Simulation summary

formula & symmetry & system & method & remark & E_f [eV] \\
\hline
Y3Ge5 & Fdd2 & neutral Ge vacancy, site 8a at 0 0 0.44, Ge-rich & r2SCAN meta-GGA & - & 0.5 \\
layered perovskite Sr2VO4 & - & neutral strontium monovacancy, Sr-rich growth conditions & r2SCAN+U & - & 5.2 \\
La3CrWO6S3 & P63/m, no. 176 & neutral tungsten monovacancy, W-rich growth conditions & r2SCAN meta-GGA & - & 13.8 \\
1T-TiTe2 & P-3m1 & neutral Ti vacancy, Ti-rich & r2SCAN+rVV10 & - & 4.0 \\
B6C & R-3m, no. 166 & neutral carbon monovacancy, C-rich growth conditions & r2SCAN meta-GGA & - & 1.6 \\
Lu2WO6 & P2/c & neutral W vacancy, W-rich & r2SCAN meta-GGA & - & 14.2 \\
La2ZnO4 & Pnma & neutral Zn vacancy, Zn-rich & r2SCAN meta-GGA & - & 4.7 \\
ErSF & P4/nmm, no. 129 & neutral fluorine monovacancy, F-rich growth conditions & r2SCAN meta-GGA & - & 6.3 \\
La2Cu2Al & C2/c, no. 15 & neutral aluminum monovacancy, Al-rich growth conditions & r2SCAN meta-GGA & ends as Cu on Al's site beside a vacancy of Cu & 1.5 \\
Mn2NbSe6 & C2/m, no. 12 & neutral selenium monovacancy, under Se-rich conditions, 4i site with fractional coordinates 0.14, 0, 0.52 & r2SCAN+rVV10 & - & 1.0 \\
titanium monoarsenide (TiAs) & P63/mmc, no. 194 & neutral arsenic monovacancy, Wyckoff position 2a at (0, 0, 0), As-rich limit & r2SCAN meta-GGA & - & 3.8 \\
Ti2AlC MAX phase & - & neutral carbon monovacancy, C-rich growth conditions & r2SCAN meta-GGA & - & 3.3 \\
MnCoP & Pnma, no. 62 & neutral phosphorus monovacancy, P-rich growth conditions & r2SCAN meta-GGA & - & 3.6 \\
La4FeSb2S10 & Pbcm, no. 57 & neutral iron monovacancy, Fe-rich growth conditions & r2SCAN meta-GGA & - & 0.5 \\
samarium tritelluride (SmTe3) & Cmcm, no. 63 & neutral samarium monovacancy, Sm-rich growth conditions & r2SCAN+rVV10 & - & 6.6 \\
tritellurium dichloride (Te3Cl2) & P21/c, no. 14 & neutral tellurium monovacancy, 4e site (0.01, 0.25, 0.41), under Te-rich conditions & r2SCAN+rVV10 & - & 1.2 \\
θ-TaN & P-6m2 & neutral Ta vacancy, Ta-rich & r2SCAN meta-GGA & - & 3.7 \\
niobium monophosphide (NbP) & I41md, no. 109 & neutral niobium monovacancy, Nb-rich growth conditions & r2SCAN meta-GGA & - & 4.9 \\
BaMnAsF & P4/nmm, no. 129 & neutral fluorine monovacancy, F-rich growth conditions & r2SCAN meta-GGA & - & 6.5 \\
orthorhombic lanthanum titanium trioxide & Pnma, no. 62 & neutral lanthanum monovacancy, La-rich growth conditions & r2SCAN+U & - & 3.8 \\
Zn2TeSe & I-42d, no. 122 & neutral tellurium monovacancy, Te-rich growth conditions & r2SCAN+rVV10 & - & 3.5 \\
ordered inverse spinel dimagnesium titanate & - & neutral magnesium monovacancy, Wyckoff position 4a at (0, 0.25, 0), Mg-rich limit & r2SCAN meta-GGA & - & 9.3 \\
zirconium oxide sulfide (ZrOS) & P213, no. 198 & neutral zirconium monovacancy, Zr-rich growth conditions & r2SCAN meta-GGA & - & 11.4 \\
YFe2Ge2 & I4/mmm, no. 139 & neutral germanium monovacancy, Ge-rich growth conditions & r2SCAN meta-GGA & - & 2.5 \\